First-principles data

| crystal | system | theory | aluminum-hydrogen distance in the activated complex (bond being broken) [Å] | abs(ν_imag) at the TS, rigid slab [1/cm] | Bader charge on the adsorbate in the transition state (net) [e] | ZPE difference between transition state and initial state [eV] |
|---|---|---|---|---|---|---|
| reaction AlH3(N(CH3)3)* → AlH2(N(CH3)3)* + H* on Al-terminated RuAl(100) precovered with 2.5 Me-amd per nm² | 1.61 nm² cell, Me-amd: N,N'-dimethylacetamidinate | rev-vdW-DF2 | 3.58 | 118 | -0.75 | -0.09 |